orthorhombic LuGaO3 / r2SCAN+U (on a learned potential's structures, which DFT didn't relax again where its forces were small, with any size correction from that potential's own relaxations) / migration barrier for O by vacancies in all three directions 0.78 eV
LiLa4AuO8 (Cmmm) / G0W0 with spin-orbit coupling / computed band gap 3.79 eV
HfZrN2 (R-3m) / revTPSS / volume 11.8 Å³ per atom
Os7B3 (P63mc) / r²SCAN / density 19.33 g/cm³ / energy above competing phases 259 meV/atom / cohesive energy 7.44 eV/atom / states at Fermi level 0.59 per eV per atom
PrAgGe (P63mc), (10-12) surface plane / RPBE / adsorption energy of H by RPBE -0.68 eV / adsorption energy of CO by RPBE -0.82 eV / adsorption energy of H less that of CO by RPBE 0.14 eV
MnVO4 (C2/c) / r2SCAN+U / largest atomic moment 3.32 μB / magnetisation 0.00 T / lead of parallel spins over the best other order -2 meV per magnetic atom
Sr2Pd (Pnma), (100) surface / r²SCAN / surface energy 0.41 J/m²
Co3Si2 (P-3m1), (10-12) surface plane, spin-unpolarized / r²SCAN / work function 4.88 eV